Task: estimate the HSE06 result for α-Sn (Fd-3m, No. 227).
Answer: density of states within about 0.2 eV of the Fermi energy 0.009 states/eV per atom

Q: What does optB88-vdW give for a sheet of MgSc2Br6 (C2/m) (3 layers)?
A: The density of states within about 0.2 eV of the Fermi energy is 0.657 states/eV per atom.

Q: What does MS1 give for a (100) slab of YRh2As2 (P4/nmm, No. 129) (slab thickness = 4.2 Å)?
A: The density of states within about 0.2 eV of the Fermi energy is 0.741 states/eV per atom.

Task: estimate the PBEsol result for CrP (I4_1md, No. 109).
Answer: density of states within about 0.2 eV of the Fermi energy 0.963 states/eV per atom and ⟨vF⟩ 2.294 10⁵ m/s

Q: What does TASK give for a (10-11) slab of GaSb (R-3m, No. 166) (slab thickness = 11.1 Å)?
A: The density of states within about 0.2 eV of the Fermi energy is 0.353 states/eV per atom.

Task: estimate the PBEsol+SOC result for FePt3Ni4 (Immm).
Answer: density of states within about 0.2 eV of the Fermi energy 1.171 states/eV per atom, largest local spin magnetic moment μ_spin 3.035 μ_B and maximum absolute local orbital moment 0.090 μ_B

Task: estimate the PBEsol+SOC result for MnPt2Al (P4/mmm, No. 123) (remark: not the ground state).
Answer: density of states within about 0.2 eV of the Fermi energy 0.365 states/eV per atom, largest local spin magnetic moment μ_spin 3.762 μ_B and maximum absolute local orbital moment 0.020 μ_B

Task: estimate the LDA result for a (110) slab of WRh4Pt4 (I4/mmm, No. 139) (slab thickness = 11.5 Å).
Answer: density of states within about 0.2 eV of the Fermi energy 1.057 states/eV per atom

Task: estimate the HSE03 result for the (10-10) surface of Sr6RhSb2 (P-62m) (15.0 Å film) (remark: doubtful).
Answer: density of states within about 0.2 eV of the Fermi energy 0.449 states/eV per atom

Task: estimate the HSE06 result for Pd2AuSi4 (R-3m, No. 166).
Answer: density of states within about 0.2 eV of the Fermi energy 0.248 states/eV per atom

Task: estimate the WC result for a (001) slab of WNi8 (I4/mmm, No. 139) (slab thickness = 5.3 Å).
Answer: density of states within about 0.2 eV of the Fermi energy 1.572 states/eV per atom

Task: estimate the PBEsol result for the (10-10) surface of TiNbGe (P-62m) (5.9 Å film).
Answer: density of states within about 0.2 eV of the Fermi energy 1.244 states/eV per atom

Q: What does r2SCAN give for the (110) surface of SmH2 (Fm-3m) (9.6 Å film)?
A: The density of states within about 0.2 eV of the Fermi energy is 1.240 states/eV per atom, the electron spin polarization in an energy window around EF is 93.96 % and the largest local spin magnetic moment μ_spin is 5.473 μ_B.

Task: estimate the r²SCAN+rVV10 result for the (11-20) surface of Sc4Cu2ZnAl (R-3m) (4.6 Å film).
Answer: density of states within about 0.2 eV of the Fermi energy 0.968 states/eV per atom

Task: estimate the PBEsol result for a (100) slab of Sc4SbTe3 (I4/mmm, No. 139) (slab thickness = 11.6 Å).
Answer: density of states within about 0.2 eV of the Fermi energy 0.641 states/eV per atom

Task: estimate the HISS result for CoTi2S4 (C2/m, No. 12).
Answer: density of states within about 0.2 eV of the Fermi energy 0.427 states/eV per atom

Task: estimate the HSE06 result for a (101) film of HfPt2 (about 13 Å thick ({301} on the underlying tetragonal axes), with Ni for the outermost Pt).
Answer: density of states within about 0.2 eV of the Fermi energy 0.344 states/eV per atom

Q: What does r2SCAN give for a (110)-oriented film of WIr2Al (about 10 Å thick, with silver in place of the outermost aluminum)?
A: The density of states within about 0.2 eV of the Fermi energy is 0.558 states/eV per atom.

Q: What does r2SCAN give for V8Mo (I4/mmm, No. 139)?
A: The density of states within about 0.2 eV of the Fermi energy is 1.460 states/eV per atom.

Task: estimate the PBEsol+SOC result for a (111) slab of TbB6 (Pm-3m, No. 221) (slab thickness = 7.1 Å).
Answer: density of states within about 0.2 eV of the Fermi energy 0.983 states/eV per atom, largest local spin magnetic moment μ_spin 5.605 μ_B and maximum absolute local orbital moment 1.807 μ_B

Q: What does HISS give for the (10-10) surface of BaAu5 (P6/mmm) (16.0 Å film)?
A: The density of states within about 0.2 eV of the Fermi energy is 0.289 states/eV per atom.

Q: What does r²SCAN+SOC give for a (100) slab of V8W (I4/mmm, No. 139) (slab thickness = 8.9 Å)?
A: The density of states within about 0.2 eV of the Fermi energy is 1.108 states/eV per atom.

Q: What does PBEsol give for UCuBi2 (P4/nmm, No. 129) (remark: not the ground state)?
A: The density of states within about 0.2 eV of the Fermi energy is 2.155 states/eV per atom, the electron spin polarization in an energy window around EF is 85.84 % and the largest local spin magnetic moment μ_spin is 2.205 μ_B.

Q: What does r²SCAN+SOC give for a (001) slab of Pt8Te (I4/mmm, No. 139) (slab thickness = 4.0 Å) (remark: doubtful)?
A: The density of states within about 0.2 eV of the Fermi energy is 1.240 states/eV per atom.